Simulation summary

Q: What does r2SCAN on r2SCAN+rVV10 geometries give for a surface Ru atom (bonded to O and 9 Ru, and to Cl of the adsorbate; 1.1 Å below the adsorbate-free surface's top heavy atom; one of 3 alike) beside the adsorbed product of the step TiCl4 → TiCl3* + Cl* on Ru(0001), with a quarter layer of O in hcp hollows (2×2) (coverage 0.99 per nm²) (remark: the product may have lower forms)?
A: The net Bader charge of the ruthenium atom in the ground state is 0.36 e, the net Bader charge of the core-ionized ruthenium atom, core-hole charge included is 0.03 e and the range of initial-state Ru 3d5/2 core-level shifts among like atoms (max − min) is 0.26 eV.

Task: estimate the r2SCAN on r2SCAN+rVV10 geometries result for a surface Ru atom (bonded to 6 Al and 4 Ru, and to Si of the adsorbate; 0.1 Å above the adsorbate-free surface's top heavy atom; one of 2 alike) beside reacted SiCl2 (split into ClSi (on Al and Ru) and Cl (on Al and Ru)) on bare RuAl(110) surface (surface concentration Γ = 1.00 nm⁻²) (remark: other products may be lower).
Answer: net Bader charge of the ruthenium atom in the ground state -1.97 e and net Bader charge of the core-ionized ruthenium atom, core-hole charge included -1.81 e